Simulation summary

When an O atom (bonded to 2 Ga and 1 Zn; 2.48 Å from the defect) at an O vacancy (charge 0; the missing O was bonded to 1 In, 1 Ga and 2 Zn; nearest metals In at 1.5 Å, Ga at 1.8 Å, Zn at 2.2 Å, Zn at 2.7 Å and Ga at 3.5 Å) in amorphous InGaZnO4 quenched at 3 K/ps is calculated with r2SCAN (remark: not checked against measurements; a learned potential made the glass; includes a lasting rearrangement of the glass; with the core hole its sign may differ), the initial-state ΔBE(O 1s) vs. the O mean in the defect-free film is 0.22 eV and the initial-state contribution to the O 1s binding energy shift, referenced to the same atom with no defect present is 0.03 eV.